When CaInBi2 in P4/mmm is calculated with r2SCAN+rVV10, the unscreened plasma energy of free electrons is 6.73 eV, the least unscreened plasma energy over polarisations is 5.02 eV, the lowest plasmon is 11.87 eV, the plasmonic quality −ε1/ε2 at 633 nm is 1.2, the sunlight absorbed by an opaque piece is 23 % and the daylight through a 10 nm film is 27 %.
When Ag5In6 in C2/m is calculated with r2SCAN, the unscreened plasma energy of free electrons is 6.58 eV, the least unscreened plasma energy over polarisations is 6.12 eV, the lowest plasmon is 9.79 eV, the plasmonic quality −ε1/ε2 at 633 nm is 2.1, the sunlight absorbed by an opaque piece is 15 % and the daylight through a 10 nm film is 23 %.
When Ni2SnP in Pnma is calculated with r2SCAN, the unscreened plasma energy of free electrons is 4.54 eV, the least unscreened plasma energy over polarisations is 3.23 eV, the lowest plasmon is 18.65 eV, the plasmonic quality −ε1/ε2 at 633 nm is 0.20, the sunlight absorbed by an opaque piece is 39 % and the daylight through a 10 nm film is 25 %.
We ran r2SCAN on Fe2RhAu in P4/mmm and found that its unscreened plasma energy of free electrons is 6.01 eV, its least unscreened plasma energy over polarisations is 5.90 eV, its plasmonic quality −ε1/ε2 at 633 nm is 0.36, its sunlight absorbed by an opaque piece is 37 %, its daylight through a 10 nm film is 20 % and its width of hyperbolic range is 0.00 eV.
We ran r2SCAN on Ca2IrSn2 in C2/m and found that its unscreened plasma energy of free electrons is 3.36 eV, its least unscreened plasma energy over polarisations is 2.28 eV, its lowest plasmon is 13.17 eV, its sunlight absorbed by an opaque piece is 50 %, its daylight through a 10 nm film is 34 % and its width of hyperbolic range is 0.00 eV.
We ran r2SCAN on Ti3Zn2Al4 in C2/m and found that its unscreened plasma energy of free electrons is 3.49 eV, its least unscreened plasma energy over polarisations is 2.05 eV, its lowest plasmon is 16.20 eV, its sunlight absorbed by an opaque piece is 49 %, its daylight through a 10 nm film is 31 % and its width of hyperbolic range is 0.00 eV.
When Y5In6 in Immm is calculated with r2SCAN, the unscreened plasma energy of free electrons is 2.95 eV, the least unscreened plasma energy over polarisations is 2.56 eV, the lowest plasmon is 12.21 eV, the sunlight absorbed by an opaque piece is 44 %, the daylight through a 10 nm film is 20 % and the width of hyperbolic range is 0.00 eV.
We ran r2SCAN on HfCuGa in P63mc and found that its unscreened plasma energy of free electrons is 2.69 eV, its least unscreened plasma energy over polarisations is 1.98 eV, its lowest plasmon is 14.32 eV, its plasmonic quality −ε1/ε2 at 633 nm is 0.03, its sunlight absorbed by an opaque piece is 48 % and its daylight through a 10 nm film is 28 %.
When TbAgSn in P63mc is calculated with r2SCAN, the unscreened plasma energy of free electrons is 1.86 eV, the least unscreened plasma energy over polarisations is 1.29 eV, the lowest plasmon is 13.05 eV, the sunlight absorbed by an opaque piece is 50 %, the daylight through a 10 nm film is 18 % and the width of hyperbolic range is 0.01 eV.
We ran r2SCAN on Er2CuGe6 in Amm2 and found that its unscreened plasma energy of free electrons is 4.02 eV, its least unscreened plasma energy over polarisations is 2.95 eV, its lowest plasmon is 16.23 eV, its plasmonic quality −ε1/ε2 at 633 nm is 0.22, its sunlight absorbed by an opaque piece is 35 % and its daylight through a 10 nm film is 20 %.
We ran r2SCAN on Mg2TiRh4Ge in P4/mmm and found that its unscreened plasma energy of free electrons is 3.73 eV, its least unscreened plasma energy over polarisations is 3.38 eV, its lowest plasmon is 17.59 eV, its sunlight absorbed by an opaque piece is 47 %, its daylight through a 10 nm film is 21 % and its width of hyperbolic range is 0.00 eV.
When Y8GeTe4Se3 in R-3m is calculated with r2SCAN+rVV10, the unscreened plasma energy of free electrons is 3.25 eV, the least unscreened plasma energy over polarisations is 2.48 eV, the lowest plasmon is 16.24 eV, the sunlight absorbed by an opaque piece is 54 %, the daylight through a 10 nm film is 56 % and the width of hyperbolic range is 0.50 eV.
We ran r2SCAN on MgPd5Bi in P4/mmm and found that its unscreened plasma energy of free electrons is 4.91 eV, its least unscreened plasma energy over polarisations is 4.59 eV, its lowest plasmon is 9.00 eV, its plasmonic quality −ε1/ε2 at 633 nm is 0.34, its sunlight absorbed by an opaque piece is 36 % and its daylight through a 10 nm film is 21 %.
We ran r2SCAN on MnFe in P4/mmm and found that its unscreened plasma energy of free electrons is 3.84 eV, its least unscreened plasma energy over polarisations is 3.21 eV, its lowest plasmon is 12.32 eV, its sunlight absorbed by an opaque piece is 43 %, its daylight through a 10 nm film is 15 % and its width of hyperbolic range is 0.00 eV.
We ran r2SCAN on LaPt2Zn3 in P6/mmm and found that its unscreened plasma energy of free electrons is 5.94 eV, its least unscreened plasma energy over polarisations is 4.29 eV, its lowest plasmon is 12.09 eV, its plasmonic quality −ε1/ε2 at 633 nm is 0.91, its sunlight absorbed by an opaque piece is 33 % and its daylight through a 10 nm film is 45 %.
We ran r2SCAN on HfPt9Sn2 in P4/mmm and found that its unscreened plasma energy of free electrons is 2.01 eV, its least unscreened plasma energy over polarisations is 1.74 eV, its lowest plasmon is 22.92 eV, its sunlight absorbed by an opaque piece is 43 %, its daylight through a 10 nm film is 11 % and its width of hyperbolic range is 0.00 eV.